DFT results

| crystal | symmetry | system | observed | theory | remark | result |
|---|---|---|---|---|---|---|
| orthorhombic LiMgP | Pnma, #62 | - | - | PBE | - | hole mass (harmonic mean over directions) 0.333 m_e; shear modulus (Hill average) 38.90 GPa; Young's modulus (Hill average) 95.52 GPa; Poisson's ratio (Hill average) 0.228; longitudinal speed of sound in a polycrystal 7.132 km/s |
| Sc2Al3BN6 | P3m1 | - | - | PBE | - | hole mass (harmonic mean over directions) 1.654 m_e |
| Ba4SrZr5O15 | Cmmm | +0.75% biaxial strain in the (001) plane | - | PBE | doubtful | hole mass (harmonic mean over directions) 1.301 m_e |
| rhombohedral Cd$_5$S$_4$Se | R3m, #160 | - | - | PBE+D3 | - | hole mass (harmonic mean over directions) 0.304 m_e |
| monoclinic ScLuSi$_2$O$_7$ | C2, #5 | biaxial ε$_∥$ = +3%, (001) plane | - | PBEsol | doubtful | hole mass (harmonic mean over directions) 2.056 m_e |
| trigonal Te | P3121 | +0.5% biaxial strain in the (0001) plane | unstrained Te (P3121): hole mass = 0.19 m_e | r2SCAN | - | hole mass (harmonic mean over directions) 0.289 m_e |
| monoclinic Mo$_3$WS$_6$Se$_2$ | Cm, #8 | biaxial ε$_∥$ = +1.5%, (100) plane | - | PBE | - | hole mass (harmonic mean over directions) 0.734 m_e |
| orthorhombic BiCuTeCl$_2$ | Cmcm, #63 | - | - | LDA (VWN) | - | hole mass (harmonic mean over directions) 0.991 m_e |
| cubic SnRbCsCl$_6$ | F$\bar{4}$3m, #216 | - | - | rSCAN | doubtful | hole mass (harmonic mean over directions) 1.586 m_e |
| monoclinic HfSi$_2$GeO$_8$ | Cm, #8 | - | - | PBE | - | hole mass (harmonic mean over directions) 4.108 m_e |
| orthorhombic Al$_2$Ga$_2$SbPAs$_2$ | Aem2, #39 | - | - | PBEsol | - | hole mass (harmonic mean over directions) 0.163 m_e; energy relative to the Fmm2 order 9.788 meV/atom |
| delafossite ScCuO$_2$ | R$\bar{3}$m, #166 | - | - | SCAN | doubtful | hole mass (harmonic mean over directions) 0.982 m_e |
| Be3HgS2Se2 | R3m | - | - | PBE | - | hole mass (harmonic mean over directions) 0.387 m_e |
| trigonal Ca$_3$P$_2$ | P$\bar{3}$m1, #164 | uniaxial [11$\bar{2}$0] strain of +1% | - | PBEsol | - | hole mass (harmonic mean over directions) 0.389 m_e; energy relative to the unstrained cell 0.199 meV/atom; uniaxial stress, positive in tension 0.213 GPa |
| rhombohedral SnAl$_2$SrO$_6$ | R32, #155 | - | - | PBEsol | doubtful | hole mass (harmonic mean over directions) 2.238 m_e |
| tetragonal B$_2$PN | P$\bar{4}$m2, #115 | biaxial ε$_∥$ = -1.6%, (001) plane | - | PBEsol | doubtful: the gap is so narrow that the bands may be inverted | hole mass (harmonic mean over directions) 0.223 m_e |
| ilmenite-type MnGeO3 | R-3 | -2% uniaxial strain along [0001] | - | PBEsol | doubtful | hole mass (harmonic mean over directions) 2.319 m_e |
| AgBr | Cmcm | on the lattice of InBr | unstrained AgBr (Fm-3m): hole mass = 1.71 m_e (single crystal, polaron mass; one of two values from band anisotropy, cyclotron resonance) | GLLB-SC | doubtful | hole mass (harmonic mean over directions) 1.559 m_e |
| tetragonal YOCl | P4/nmm, #129 | +3% biaxial strain in (001), no Poisson relaxation | - | PBEsol | - | hole mass (harmonic mean over directions) 1.082 m_e; energy relative to the unstrained cell 18.42 meV/atom; mean in-plane stress, positive in tension 5.821 GPa |
| monoclinic TaLaO$_4$ | P2/c, #13 | - | - | PBE | doubtful | hole mass (harmonic mean over directions) 1.892 m_e |
| orthorhombic Zn$_3$O$_2$S | Imm2, #44 | - | - | PBE | doubtful | hole mass (harmonic mean over directions) 0.299 m_e |
| orthorhombic Sn$_2$LaNaO$_6$ | Pmm2, #25 | - | - | LAK | doubtful | hole mass (harmonic mean over directions) 2.422 m_e |
| h-BN | P63/mmc | +2.4% uniaxial strain along [11-20], other dimensions held | - | rev-vdW-DF2 | doubtful | hole mass (harmonic mean over directions) 1.010 m_e |
| orthorhombic NbLaPb$_2$O$_6$ | Pmm2, #25 | uniaxial [001] strain of -3% | - | r2SCAN | doubtful | hole mass (harmonic mean over directions) 0.945 m_e |
| cubic MoNa$_2$O$_4$ | - | uniaxial [001] strain of +1% | - | r2SCAN | doubtful: two programs disagree under PBEsol | hole mass (harmonic mean over directions) 8.995 m_e |
| Ruddlesden-Popper ZrSr$_2$O$_4$ | - | uniaxial [001] strain of -2.4% | - | PBEsol | - | hole mass (harmonic mean over directions) 1.512 m_e; energy relative to the unstrained cell 6.048 meV/atom; uniaxial stress, positive in tension -5.290 GPa |
| orthorhombic GeSi$_3$O$_8$ | Immm, #71 | biaxial ε$_∥$ = +3%, (010) plane | - | PBEsol | - | hole mass (harmonic mean over directions) 1.301 m_e; energy relative to the unstrained cell 31.90 meV/atom; mean in-plane stress, positive in tension 19.45 GPa |
| tetragonal ZrHfSr$_2$O$_6$ | I4/m, #87 | - | - | r2SCAN | doubtful | hole mass (harmonic mean over directions) 2.215 m_e |
| GeHfO3 | Pm-3m | at 3 GPa | - | LDA | doubtful | hole mass (harmonic mean over directions) 1.564 m_e |
| tetragonal TiHfO$_4$ | I$\bar{4}$m2, #119 | shear strain of +0.75% between the [110] and [001] directions | - | PBE | doubtful | hole mass (harmonic mean over directions) 2.671 m_e |
| cubic SnNa$_2$Cl$_6$ | Fm$\bar{3}$m, #225 | - | - | optB88-vdW | doubtful | hole mass (harmonic mean over directions) 1.361 m_e |
| monoclinic AlIn$_2$P$_2$As | Cm, #8 | - | - | r2SCAN | - | hole mass (harmonic mean over directions) 0.226 m_e |